When the reaction O-[C4H12NSi]* + Hf(OiPr)4 → O-Hf(OiPr)3* + [C4H12NSi]OiPr (Hf(OiPr)4 = tetraisopropoxohafnium) at a full inhibitor layer of bis(dimethylamino)dimethylsilane (bound by SiMe2(NMe2)2 + H* → SiC4H12N* + C2H7N; 1.7 per nm²), less one molecule per cell, on amorphous HfO2 with 6.7×10¹⁴ OH/cm² (1.19 nm² cell) is calculated with r2SCAN+rVV10 (remark: not checked against measurements; crowded by its periodic images; one patch of a glass that a learned potential made), the activation barrier (from the adsorbed state) is 1.51 eV.

We ran optB88-vdW//r2SCAN+rVV10 on the reaction CH3S* + H2 → MeSH + H* at a full inhibitor layer of methanethiol (bound by MeSH → CH3S* + ½ H2; 6.2 per nm²) on bare TiN(100) (1.78 nm² cell) (remark: r2SCAN+rVV10 missed its lab check on layers' densities and losses) and found that its activation barrier (from the adsorbed state) is 0.99 eV, its transition-state energy (relative to the separated reactants) is 0.90 eV, its reaction energy (from the separated reactants to the adsorbed products) is 0.60 eV, its reaction energy (from the separated reactants to the separated products) is 1.60 eV and its desorption energy of the gaseous product is 0.99 eV.